DFT results

## Zr-O bond breaking by H$_3$PO$_4$(aq) in ZrO$_2$ modeled as a Zr(OH)$_3$-OZr(OH)$_3$ cluster, 2 further explicit waters, etchant at 1 mol/L, a path on which the metal first binds the new group
ωB97M-V/SMD//B3LYP-D4 results
remark: this method missed its lab check; includes the metal's uptake of water; the metal may hold too few waters; forms with a further bridge, which can be much lower, were left out
electronic energy change on forming the reactant complex from the isolated reactants: -149.9 kJ mol⁻¹
electronic energy change from the separated reactants to the first transition state (forming the Zr-O bond): -134.0 kJ mol⁻¹
ΔE$_{elec}$(separated reactants → IM1, bond unbroken, new metal-bound group other than H2O): -185.3 kJ mol⁻¹
E$_{el}$(TS2, H transfer) − E$_{el}$(separated reactants): -160.0 kJ mol⁻¹
electronic energy of the second intermediate (bond intact, new non-water ligand on the metal) relative to separated reactants: -190.3 kJ mol⁻¹
relative electronic energy of TS3 (Zr–O bond forming, separated reactants = 0): -188.1 kJ mol⁻¹